First-principles data

NiHf$_6$Ge$_2$ (P-62m) by HSE => minimum optical phonon frequency ω$_{min}$ at the Γ point (imaginary modes negative) 96.10 cm-1
Sn$_2$ZrO$_6$ (P-31m) by HSE => calculated electronic band gap 4.97 eV
Ni$_2$MoHfGe$_4$ (P4mm) by HSE => spin polarization P close to the Fermi level -18.42 %, highest spin magnetic moment among all atomic sites 0.564 μB
AgNb$_5$ (P4/mmm) by PET-OMat-S (machine-learned potential) => minimum optical phonon frequency ω$_{min}$ at the Γ point (imaginary modes negative) 62.99 cm-1
Ru2O2IBr3 (P1) by HSE => calculated electronic band gap 0.00 eV
PdMoZr$_2$ (P4/mmm) by BEEF-vdW => mean ρ$_0$ × λ over crystal directions 13.89 10⁻¹⁶ Ω m², bulk resistivity × MFP, basal plane 13.07 10⁻¹⁶ Ω m², ρλ along the c-axis 15.88 10⁻¹⁶ Ω m², VRH Poisson's ratio 0.344, longitudinal sound velocity v$_l$ (polycrystalline) 4.917 km s⁻¹, S-wave velocity of the polycrystalline material 2.397 km s⁻¹
Al$_3$P$_2$Sb (P3m1), uniaxial strain ε = -2.4% along [11-20] by TPSS => cell volume per atom 23.2 Å3/atom
Mo$_8$Ta (I4/mmm), at 3 GPa by MACE-MPA-0 (machine-learned potential) => minimum optical phonon frequency ω$_{min}$ at the Γ point (imaginary modes negative) 129.5 cm-1
AlSb (P4$_2$/mnm) by GLLB-SC => calculated smallest valence-to-conduction band gap at the same k-point 1.754 eV [experiment: AlSb (zincblende, F-43m): smallest direct gap = 2.22 eV]
CuHf (Cmme) by GGA-PBEsol => cell volume per atom 16.3 Å3/atom
half-Heusler IrTaGe, with the lattice vectors of TaIrSi by B3PW91 => calculated smallest valence-to-conduction band gap at the same k-point 2.894 eV
Cu$_3$PSe$_4$ (P-43m) by GGA-PBEsol (remark: without LO-TO splitting) => highest-frequency Γ mode without LO–TO splitting 309 cm-1
Mg3ZnGe2O8 (P-3m1) by GGA-PBEsol => bulk modulus 120 GPa
AuF$_2$ (Cmce), uniaxially strained by +2% along [001], zero transverse strain by LDA (VWN) => DOS within ~0.2 eV of E$_F$ 0.476 states/eV per atom
In$_3$NaP$_2$Te$_2$ (P-4m2), (001) biaxial strain, ε$_∥$ = -3%, ε$_⊥$ = 0 by HSE (remark: without LO-TO splitting) => highest-frequency Γ mode without LO–TO splitting 337 cm-1
Sc$_2$SiO$_5$ (Cmc2$_1$) by HSE => calculated electronic band gap 5.96 eV